CaIn2Sn2 in P-3m1, trigonal, in the CaIn2Ge2 lattice by GGA-PBEsol -> bulk resistivity × MFP, c direction 59.17 10⁻¹⁶ Ω m²
ScTi2N3 in P-3m1, trigonal, in the ScHf2N3 lattice by r²SCAN -> bulk resistivity × MFP, c direction 29.55 10⁻¹⁶ Ω m²
Ni3In2Sn in P6/mmm, hexagonal by r²SCAN -> bulk resistivity × MFP, c direction 7.274 10⁻¹⁶ Ω m²
AuNiP in P4/nmm, tetragonal by r²SCAN -> bulk resistivity × MFP, c direction 9.077 10⁻¹⁶ Ω m²
Zr2Zn2GaSn in P-6m2, hexagonal by r²SCAN -> bulk resistivity × MFP, c direction 9.261 10⁻¹⁶ Ω m²
Hf2ZrN2 in R3m, rhombohedral by r²SCAN -> bulk resistivity × MFP, c direction 11.98 10⁻¹⁶ Ω m²
AuIn2 in P4/mmm, tetragonal, in the PdIn2 lattice by r²SCAN -> bulk resistivity × MFP, c direction 18.60 10⁻¹⁶ Ω m²
Ca2PdZn3 in R-3m, rhombohedral by r²SCAN -> bulk resistivity × MFP, c direction 11.67 10⁻¹⁶ Ω m²
BaCu3 in R-3m, on the lattice of BaPt3 by r²SCAN -> bulk resistivity × MFP, c direction 36.07 10⁻¹⁶ Ω m²
hcp Zn in P63/mmc by N12 -> bulk resistivity × MFP, c direction 7.120 10⁻¹⁶ Ω m²
CaZrB4 in P6/mmm by r²SCAN -> bulk resistivity × MFP, c direction 19.83 10⁻¹⁶ Ω m²
WSn in P6/mmm, hexagonal, in the VSn lattice by r²SCAN -> bulk resistivity × MFP, c direction 8.241 10⁻¹⁶ Ω m²
Y5Te in P4/mmm, tetragonal by GGA-PBEsol -> bulk resistivity × MFP, c direction 17.07 10⁻¹⁶ Ω m², Poisson's ratio νH in the Hill approximation 0.272, aggregate compressional wave velocity VP 3.895 km s⁻¹, shear sound speed (polycrystalline) 2.180 km s⁻¹, θD from elastic constants 234.1 K
MoB2 in I41/amd, on the lattice of TaB2 by GGA-PBEsol -> bulk resistivity × MFP, c direction 10.42 10⁻¹⁶ Ω m²
Ti4CuGa in I422, tetragonal by r²SCAN -> bulk resistivity × MFP, c direction 10.59 10⁻¹⁶ Ω m²
PdPtGe in P4/nmm, tetragonal by GGA-PBEsol -> bulk resistivity × MFP, c direction 58.04 10⁻¹⁶ Ω m²
Mg3AuCu2 in P-3m1, trigonal by r²SCAN -> bulk resistivity × MFP, c direction 9.157 10⁻¹⁶ Ω m²
Lu2AuO2 in I4/mmm, tetragonal by GGA-PBEsol (remark: doubtful: two programs disagree under PBEsol) -> bulk resistivity × MFP, c direction 663.6 10⁻¹⁶ Ω m²
BaZn in P4/mmm by r²SCAN -> bulk resistivity × MFP, c direction 13.71 10⁻¹⁶ Ω m², ΔE relative to the CsCl-type structure -1.26 meV per atom
NbAu2Zn3 in P4/mmm, tetragonal by GGA-PBEsol -> bulk resistivity × MFP, c direction 10.89 10⁻¹⁶ Ω m²
Pt3CuAl2 in P4/mmm, on the lattice of Rh3CuAl2 by r²SCAN -> bulk resistivity × MFP, c direction 9.175 10⁻¹⁶ Ω m²
AuSn in I4/mmm by GGA-PBEsol -> bulk resistivity × MFP, c direction 8.032 10⁻¹⁶ Ω m²
La2ScAg3 in P4/mmm, tetragonal, in the Ca2ScAg3 lattice by r²SCAN -> bulk resistivity × MFP, c direction 17.85 10⁻¹⁶ Ω m²
CaZnSi2 in R-3m by r²SCAN -> bulk resistivity × MFP, c direction 30.66 10⁻¹⁶ Ω m²